First-principles data

crystal; space group; theory; enthalpy of formation [eV/atom]
Cu₂TmSi₂; I4/mmm; r2SCAN; -0.62